Computed values

Formula  Case  Functional  Remark  Stable charge with the Fermi level at the VBM of 4H-SiC [e]  Stable charge with the Fermi level at the CBM of 4H-SiC [e]
C_Si–F complex near the interface between SiO2 and the polar faces of 4H-SiC  4H-SiC(0001) Si-face/SiO2, interface no. 1, 3.2 Å on the semiconductor side  DFT-HSE06  one site in one model; shallow levels aren't counted; includes a wider rearrangement of the stack; its depth differs with its charge  3  -1